{"formula": "Mg_1 on Cu(110)", "xc": "transition-state theory on PBEsol with r2SCAN+rVV10's prefactor", "remark": "the same calculation in r2SCAN+rVV10 missed its lab check on barriers", "rate per path of hopping in the easiest direction (25 °C) [s⁻¹]": 1.3e+10, "rate per path of hopping in the easiest direction (100 °C) [s⁻¹]": 3.9e+10, "rate per path of hopping in the easiest direction (250 °C) [s⁻¹]": 1.3e+11}
{"formula": "a single Fe adatom on Ru(10-10)", "xc": "transition-state theory on RPBE with PBEsol's prefactor", "remark": "the same calculation in r2SCAN+rVV10 missed its lab check on barriers; the slab's magnetism may be an artefact", "rate per path of hopping in the easiest direction (25 °C) [s⁻¹]": 3.8e+08, "rate per path of hopping in the easiest direction (100 °C) [s⁻¹]": 2.9e+09, "rate per path of hopping in the easiest direction (250 °C) [s⁻¹]": 2.9e+10, "rate per path of hopping in the easiest direction (400 °C) [s⁻¹]": 1e+11}
{"formula": "isolated Au atom adsorbed on 1L-MoS2 at +1.5% biaxial strain", "xc": "transition-state theory on rev-vdW-DF2", "remark": "the same calculation in r2SCAN+rVV10 missed its lab check on barriers; the prefactor is assumed, and may be tenfold off; only a scale, as the barrier is under 3 kT", "rate per path of hopping in the easiest direction (25 °C) [s⁻¹]": 1.1e+12, "rate per path of hopping in the easiest direction (100 °C) [s⁻¹]": 1.9e+12, "rate per path of hopping in the easiest direction (250 °C) [s⁻¹]": 4e+12, "rate per path of hopping in the easiest direction (400 °C) [s⁻¹]": 6.5e+12}
{"formula": "a single Fe adatom on 4H-SiC(0001), with one H on each top Si atom", "xc": "transition-state theory on r2SCAN+rVV10", "remark": "this method missed its lab check on barriers; the search for paths was incomplete; a saddle lies slightly off the traced path", "rate per path of hopping in the easiest direction (25 °C) [s⁻¹]": 1.3, "rate per path of hopping in the easiest direction (100 °C) [s⁻¹]": 490, "rate per path of hopping in the easiest direction (250 °C) [s⁻¹]": 410000, "rate per path of hopping in the easiest direction (400 °C) [s⁻¹]": 1.7e+07}
{"formula": "a single Ir adatom on Zr(0001)", "xc": "transition-state theory on r2SCAN+rVV10 with PBEsol's prefactor", "remark": "this method missed its lab check on barriers; the adatom is metastable, as it's lower once it enters or rearranges the surface; the slab's magnetism may be an artefact", "rate per path of hopping in the easiest direction (25 °C) [s⁻¹]": 130000, "rate per path of hopping in the easiest direction (100 °C) [s⁻¹]": 3.8e+06, "rate per path of hopping in the easiest direction (250 °C) [s⁻¹]": 1.8e+08, "rate per path of hopping in the easiest direction (400 °C) [s⁻¹]": 1.5e+09}
{"formula": "single osmium adatom on a bare RuAl(110) surface", "xc": "transition-state theory on RPBE with rev-vdW-DF2's prefactor", "remark": "the same calculation in r2SCAN+rVV10 missed its lab check on barriers", "rate per path of hopping in the easiest direction (25 °C) [s⁻¹]": 5.2e-05, "rate per path of hopping in the easiest direction (100 °C) [s⁻¹]": 0.11, "rate per path of hopping in the easiest direction (250 °C) [s⁻¹]": 700, "rate per path of hopping in the easiest direction (400 °C) [s⁻¹]": 90000}
{"formula": "a single Ni adatom on Au(111) under 1.5% of biaxial tension", "xc": "transition-state theory on r2SCAN+rVV10", "remark": "not checked against measurements", "rate per path of hopping in the easiest direction (25 °C) [s⁻¹]": 8.5e+10, "rate per path of hopping in the easiest direction (100 °C) [s⁻¹]": 1.8e+11}
{"formula": "single yttrium adatom on a bare AlN(10-10) surface", "xc": "transition-state theory on rev-vdW-DF2 with r2SCAN+rVV10's prefactor", "remark": "the same calculation in r2SCAN+rVV10 missed its lab check on barriers", "rate per path of hopping in the easiest direction (25 °C) [s⁻¹]": 2.0, "rate per path of hopping in the easiest direction (100 °C) [s⁻¹]": 630, "rate per path of hopping in the easiest direction (250 °C) [s⁻¹]": 450000, "rate per path of hopping in the easiest direction (400 °C) [s⁻¹]": 1.7e+07}
{"formula": "single platinum adatom on a bare TiC(100) surface", "xc": "transition-state theory on RPBE with r2SCAN+rVV10's prefactor", "remark": "the same calculation in r2SCAN+rVV10 missed its lab check on barriers", "rate per path of hopping in the easiest direction (25 °C) [s⁻¹]": 49000, "rate per path of hopping in the easiest direction (100 °C) [s⁻¹]": 1.2e+06, "rate per path of hopping in the easiest direction (250 °C) [s⁻¹]": 4.7e+07, "rate per path of hopping in the easiest direction (400 °C) [s⁻¹]": 3.6e+08}
{"formula": "a single Bi adatom on Ir(100)", "xc": "transition-state theory on r2SCAN+rVV10", "remark": "this method missed its lab check on barriers", "rate per path of hopping in the easiest direction (25 °C) [s⁻¹]": 5e-05, "rate per path of hopping in the easiest direction (100 °C) [s⁻¹]": 0.11, "rate per path of hopping in the easiest direction (250 °C) [s⁻¹]": 660, "rate per path of hopping in the easiest direction (400 °C) [s⁻¹]": 83000}
{"formula": "single F adatom on monolayer MoTe2", "xc": "transition-state theory on r2SCAN+rVV10", "remark": "this method missed its lab check on barriers; may depend on the cell and k-mesh", "rate per path of hopping in the easiest direction (25 °C) [s⁻¹]": 3.8e+09, "rate per path of hopping in the easiest direction (100 °C) [s⁻¹]": 1.8e+10, "rate per path of hopping in the easiest direction (250 °C) [s⁻¹]": 1e+11, "rate per path of hopping in the easiest direction (400 °C) [s⁻¹]": 2.7e+11}
{"formula": "Sn_1 on Mg(0001)", "xc": "transition-state theory on RPBE", "remark": "the same calculation in r2SCAN+rVV10 missed its lab check on barriers; the prefactor is assumed, and may be tenfold off; only a scale, as the barrier is under 3 kT", "rate per path of hopping in the easiest direction (25 °C) [s⁻¹]": 9.6e+11, "rate per path of hopping in the easiest direction (100 °C) [s⁻¹]": 1.7e+12, "rate per path of hopping in the easiest direction (250 °C) [s⁻¹]": 3.8e+12, "rate per path of hopping in the easiest direction (400 °C) [s⁻¹]": 6.1e+12}
{"formula": "single H adatom on monolayer MoSe2", "xc": "transition-state theory on r2SCAN+rVV10", "remark": "this method missed its lab check on barriers; it may desorb before it hops", "rate per path of hopping in the easiest direction (25 °C) [s⁻¹]": 1.5e-05, "rate per path of hopping in the easiest direction (100 °C) [s⁻¹]": 0.064, "rate per path of hopping in the easiest direction (250 °C) [s⁻¹]": 940, "rate per path of hopping in the easiest direction (400 °C) [s⁻¹]": 200000}
{"formula": "individual sodium atom adsorbed on Si(111) whose outermost atoms are each terminated by one chlorine atom", "xc": "transition-state theory on rev-vdW-DF2 with r2SCAN+rVV10's prefactor", "remark": "the same calculation in r2SCAN+rVV10 missed its lab check on barriers; only a scale, as the barrier is under 3 kT", "rate per path of hopping in the easiest direction (400 °C) [s⁻¹]": 2.9e+11}
{"formula": "H₁ on bare anatase TiO2(101)", "xc": "transition-state theory on HSE06//r2SCAN+rVV10 with r2SCAN+rVV10's prefactor", "remark": "the same calculation in r2SCAN+rVV10 missed its lab check on barriers; the program warned about an electronic state", "rate per path of hopping in the easiest direction (25 °C) [s⁻¹]": 1.2, "rate per path of hopping in the easiest direction (100 °C) [s⁻¹]": 470, "rate per path of hopping in the easiest direction (250 °C) [s⁻¹]": 440000, "rate per path of hopping in the easiest direction (400 °C) [s⁻¹]": 2e+07}
{"formula": "a single Fe adatom on bare ZrN(100)", "xc": "transition-state theory on RPBE with r2SCAN+rVV10's prefactor", "remark": "the same calculation in r2SCAN+rVV10 missed its lab check on barriers; the program warned about an electronic state", "rate per path of hopping in the easiest direction (25 °C) [s⁻¹]": 0.55, "rate per path of hopping in the easiest direction (100 °C) [s⁻¹]": 240, "rate per path of hopping in the easiest direction (250 °C) [s⁻¹]": 240000, "rate per path of hopping in the easiest direction (400 °C) [s⁻¹]": 1.1e+07}
{"formula": "a single Pb adatom on bare GaN(10-10)", "xc": "transition-state theory on HSE06//r2SCAN+rVV10 with r2SCAN+rVV10's prefactor", "remark": "the same calculation in r2SCAN+rVV10 missed its lab check on barriers; assumes that the spin changes freely along the path; the prefactor is assumed, and may be tenfold off", "rate per path of hopping in the easiest direction (25 °C) [s⁻¹]": 2800, "rate per path of hopping in the easiest direction (100 °C) [s⁻¹]": 170000, "rate per path of hopping in the easiest direction (250 °C) [s⁻¹]": 1.8e+07, "rate per path of hopping in the easiest direction (400 °C) [s⁻¹]": 2.4e+08}
{"formula": "single magnesium adatom on a bare InAs(110) surface", "xc": "transition-state theory on PBEsol with r2SCAN+rVV10's prefactor", "remark": "the same calculation in r2SCAN+rVV10 missed its lab check on barriers; the adatom is metastable, as it's lower once it enters or rearranges the surface", "rate per path of hopping in the easiest direction (25 °C) [s⁻¹]": 59, "rate per path of hopping in the easiest direction (100 °C) [s⁻¹]": 9400, "rate per path of hopping in the easiest direction (250 °C) [s⁻¹]": 3e+06, "rate per path of hopping in the easiest direction (400 °C) [s⁻¹]": 7.5e+07}
{"formula": "a single Ni adatom on Nb(110)", "xc": "transition-state theory on PBEsol with r2SCAN+rVV10's prefactor", "remark": "the same calculation in r2SCAN+rVV10 missed its lab check on barriers", "rate per path of hopping in the easiest direction (25 °C) [s⁻¹]": 170000, "rate per path of hopping in the easiest direction (100 °C) [s⁻¹]": 4.4e+06, "rate per path of hopping in the easiest direction (250 °C) [s⁻¹]": 1.7e+08, "rate per path of hopping in the easiest direction (400 °C) [s⁻¹]": 1.3e+09}
{"formula": "Nb_1 on Pd(100)", "xc": "transition-state theory on PBEsol", "remark": "the same calculation in r2SCAN+rVV10 missed its lab check on barriers; the adatom is metastable, as it's lower once it enters or rearranges the surface", "rate per path of hopping in the easiest direction (25 °C) [s⁻¹]": 5e-19, "rate per path of hopping in the easiest direction (100 °C) [s⁻¹]": 8.1e-13, "rate per path of hopping in the easiest direction (250 °C) [s⁻¹]": 9.7e-06, "rate per path of hopping in the easiest direction (400 °C) [s⁻¹]": 0.081}
{"formula": "a single Os adatom on Pt(100)", "xc": "transition-state theory on RPBE with r2SCAN+rVV10's prefactor", "remark": "the same calculation in r2SCAN+rVV10 missed its lab check on barriers; the adatom is metastable, as it's lower once it enters or rearranges the surface", "rate per path of hopping in the easiest direction (25 °C) [s⁻¹]": 5.4e-13, "rate per path of hopping in the easiest direction (100 °C) [s⁻¹]": 5e-08, "rate per path of hopping in the easiest direction (250 °C) [s⁻¹]": 0.023, "rate per path of hopping in the easiest direction (400 °C) [s⁻¹]": 31}
{"formula": "a single Mg adatom on bare β-Mo2N(001)", "xc": "transition-state theory on rev-vdW-DF2", "remark": "the same calculation in r2SCAN+rVV10 missed its lab check on barriers", "rate per path of hopping in the easiest direction (25 °C) [s⁻¹]": 4.1e+06, "rate per path of hopping in the easiest direction (100 °C) [s⁻¹]": 7e+07, "rate per path of hopping in the easiest direction (250 °C) [s⁻¹]": 1.8e+09, "rate per path of hopping in the easiest direction (400 °C) [s⁻¹]": 1.1e+10}
{"formula": "a single Si adatom on bare TaC(100)", "xc": "transition-state theory on RPBE with r2SCAN+rVV10's prefactor", "remark": "the same calculation in r2SCAN+rVV10 missed its lab check on barriers", "rate per path of hopping in the easiest direction (25 °C) [s⁻¹]": 440, "rate per path of hopping in the easiest direction (100 °C) [s⁻¹]": 40000, "rate per path of hopping in the easiest direction (250 °C) [s⁻¹]": 6.8e+06, "rate per path of hopping in the easiest direction (400 °C) [s⁻¹]": 1.2e+08}
{"formula": "a single P adatom on monolayer 1T-ZrS2", "xc": "transition-state theory on rev-vdW-DF2 with r2SCAN+rVV10's prefactor", "remark": "the same calculation in r2SCAN+rVV10 missed its lab check on barriers", "rate per path of hopping in the easiest direction (25 °C) [s⁻¹]": 5e+06, "rate per path of hopping in the easiest direction (100 °C) [s⁻¹]": 6.6e+07, "rate per path of hopping in the easiest direction (250 °C) [s⁻¹]": 1.3e+09, "rate per path of hopping in the easiest direction (400 °C) [s⁻¹]": 6.5e+09}